r²SCAN gives Ta3Ir/a-ZrO2 (remark: a learned potential made the glass) a Φm,vac (separated metal slab) of 4.146 eV and an unrelaxed work of adhesion of 3.855 J m⁻².
r²SCAN predicts that crystalline W3ZrC4/a-ZrO2, interfacial oxygen 4.5 nm⁻² (remark: a learned potential made the glass) has a Φm,vac (separated metal slab) of 4.948 eV.
r²SCAN predicts that crystalline Zr3NbC4/a-HfO2 (remark: a learned potential made the glass) has a Φm,vac (separated metal slab) of 3.352 eV and an unrelaxed work of adhesion of 1.717 J m⁻².
r²SCAN gives crystalline Y/a-ZrO2, interfacial oxygen 7 nm⁻² (remark: a learned potential made the glass) a Φm,vac (separated metal slab) of 3.129 eV and an unrelaxed work of adhesion of 4.393 J m⁻².
r²SCAN predicts that crystalline AgIr/a-ZrO2, interfacial oxygen 4.5 nm⁻² (remark: a learned potential made the glass) has a Φm,vac (separated metal slab) of 5.630 eV and an unrelaxed work of adhesion of 2.351 J m⁻².
r²SCAN predicts that crystalline MoTa on amorphous ZrO2 with 2 O/nm² between them (remark: a learned potential made the glass) has a Φm,vac (separated metal slab) of 4.843 eV and an unrelaxed work of adhesion of 3.290 J m⁻².
r²SCAN predicts that largely disordered AuLa/a-Al2O3 (remark: a learned potential made the glass) has a Φm,vac (separated metal slab) of 2.621 eV and an unrelaxed work of adhesion of 3.327 J m⁻².
r²SCAN gives Ni3Ru/a-Al2O3 (remark: a learned potential made the glass) a Φm,vac (separated metal slab) of 4.457 eV and an unrelaxed work of adhesion of 1.566 J m⁻².
r²SCAN gives FeIr/a-HfO2 (remark: a learned potential made the glass) a Φm,vac (separated metal slab) of 4.560 eV and an unrelaxed work of adhesion of 2.095 J m⁻².
r²SCAN predicts that CoPt/a-HfSiO4 (remark: a learned potential made the glass) has a Φm,vac (separated metal slab) of 4.811 eV and an unrelaxed work of adhesion of 0.898 J m⁻².
r²SCAN gives crystalline TaTl/a-ZrO2 (remark: a learned potential made the glass) a Φm,vac (separated metal slab) of 3.921 eV and an unrelaxed work of adhesion of 1.901 J m⁻².
r²SCAN predicts that largely disordered ScZn/a-ZrO2, interfacial oxygen 2 nm⁻² (remark: a learned potential made the glass) has a Φm,vac (separated metal slab) of 3.244 eV and an unrelaxed work of adhesion of 4.702 J m⁻².